Q: What does PBEsol give for a hexagonal BaCa$_3$Pd(10$\bar{1}$0) slab in P6$_3$/mmc, No. 194 (7.0 Å film)?
A: The surface energy γ is 0.42 J/m2.

Q: What does MS-PBEl give for an Al$_\text{Sn}$ center in monoclinic Hf$_5$SnSb$_2$ in C2/c, No. 15 (1 in 4)?
A: The density of states within about 0.4 eV of the Fermi energy is 0.669 states/eV per atom.